DFT results

With r2SCAN+U, we obtain for LuCrO3 (Pnma) a mean spins with what they induce (Cr) of 3 μB. With r2SCAN+U+rVV10, we obtain for BiCrO₄ (P2₁/c) (remark: Some of its fitted couplings may be false, so none of these values can be relied on) a mean spins with what they induce (Cr) of 1 μB. With r2SCAN+U, we obtain for Ca2ScCrO6 (P21/c) a mean spins with what they induce (Cr) of 1 μB. Calculations on MgFeP (P4/nmm) with r²SCAN yield a mean spins with what they induce (Fe) of 2.93 μB.